Calculated properties

DFT-HSE06 gives MgCdSeS (10-14) (R3m) (outermost layer Cd, subsurface Se, from the bulk band edges) a valence band maximum below the vacuum level of 5.8 eV.
DFT-r2SCAN gives Sr2Al2O5 (110) (Ima2) (outermost layer a half layer of Al, subsurface SrO, from the bulk band edges) a valence band maximum below the vacuum level of 3.9 eV.
DFT-HSE06 gives ferroelectric strontium bismuth niobium oxide (110) (outermost layer O, subsurface Bi, O and NbO, from the bulk band edges) a valence band maximum below the vacuum level of 7.4 eV.
DFT-HSE06 predicts that the (010) surface of BaSnS2 (P21/c) (ending in BaS over Sn, from the bulk band edges) has a valence band maximum below the vacuum level of 4.1 eV.
DFT-HSE06 predicts that C10H18O4Sn2 (011) (P-1) (outermost layer 2 H, subsurface H (out of H2C2O), C (out of H2C2), C (out of H2C), a half layer of H, SnH2, a half layer of H, H, 2 H (out of H2C), H2C (out of H2C2), HC2O (out of H2C2O), H and HO, from the bulk band edges) has a valence band maximum below the vacuum level of 5.5 eV.
DFT-HSE06 predicts that CaZrTeO6 (11-24) (P-31c) (outermost layer O, subsurface O and CaZrTeO2, from the bulk band edges) has a valence band maximum below the vacuum level of 8.0 eV.
DFT-HSE06 gives Ba2Mn2OSe2F2 (101) (I4/mmm) (outermost layer a half layer of Se, subsurface Mn, from the bulk band edges) a valence band maximum below the vacuum level of 5.5 eV.
DFT-HSE06 gives the (001) surface of Ti3TaO8 (P2) (ending in 2 O over Ti and Ta, from the bulk band edges) a valence band maximum below the vacuum level of 5.3 eV.
DFT-HSE06 gives orthorhombic yttrium indate (001) (outermost layer 2 O, subsurface O, from the bulk band edges) a valence band maximum below the vacuum level of 6.7 eV.
DFT-r2SCAN gives α-silver gallate (01-12) (outermost layer O, subsurface AgGa, from the bulk band edges) a valence band maximum below the vacuum level of 5.7 eV.
r2SCAN+U gives the (110) surface of BaVAs2O8 (P21/c) (ending in Ba over O, from the bulk band edges) a valence band maximum below the vacuum level of 5.8 eV.
DFT-r2SCAN predicts that CaRuO4 (111) (Pbcn) (outermost layer a half layer of O, subsurface O, a half layer of O and 2 O, from the bulk band edges) has a valence band maximum below the vacuum level of 6.3 eV.
DFT-HSE06 predicts that Al2TeS2 (110) (I4_1md) (outermost layer S, subsurface Al, from the bulk band edges) has a valence band maximum below the vacuum level of 6.0 eV.
DFT-r2SCAN predicts that BaBi6O4(PO4)4 (010) (P-1) (outermost layer a half layer of O, subsurface a half layer of O, P, a half layer of O and O, from the bulk band edges) has a valence band maximum below the vacuum level of 8.8 eV.
DFT-HSE06 gives BiSc2IrO8 (010) (Cmmm) (outermost layer 2 O, subsurface BiSc2IrO4, from the bulk band edges) a valence band maximum below the vacuum level of 7.8 eV.
DFT-HSE06 gives the (011) surface of zinc orthoarsenate (Zn3(AsO4)2) (P2_1/c) (outermost layer O (out of AsO), subsurface Zn, O, As (out of AsO) and O, from the bulk band edges) a valence band maximum below the vacuum level of 9.0 eV.
r2SCAN+rVV10 gives SrSc2Se4 (101) (Pnma) (outermost layer Se, subsurface ScSe, Se and Se, from the bulk band edges) a valence band maximum below the vacuum level of 6.1 eV.
DFT-HSE06 gives the (114) surface of Rb2CoF4 (I4/mmm) (ending in RbF over half a plane of F and Co, from the bulk band edges) a valence band maximum below the vacuum level of 5.7 eV.
DFT-HSE06 gives NaZn(SO4)F (100) (C2/c) (outermost layer O, subsurface O and NaZnSF, from the bulk band edges) a valence band maximum below the vacuum level of 8.7 eV.
DFT-HSE06 predicts that LiSr2Fe2N3 (110) (C2/c) (outermost layer a half layer of N, subsurface LiSrFe, from the bulk band edges) has a valence band maximum below the vacuum level of 2.9 eV.
DFT-r2SCAN gives Ba2La(CO3)3F (013) (P2_1/m) (outermost layer F, subsurface 4 O, from the bulk band edges) a valence band maximum below the vacuum level of 6.3 eV.
DFT-HSE06 gives the (10-10) surface of NH4In(HPO3)2 (P63mc) (ending in half a plane of H2P2 over O, from the bulk band edges) a valence band maximum below the vacuum level of 7.4 eV.
DFT-r2SCAN gives the (10-11) surface of indium sulphide (In2S3) (R-3c) (outermost layer S, subsurface In, from the bulk band edges) a valence band maximum below the vacuum level of 6.9 eV.
DFT-HSE06 gives Al4SnO7 (110) (Pmn2_1) (outermost layer Al, subsurface O, from the bulk band edges) a valence band maximum below the vacuum level of 7.6 eV.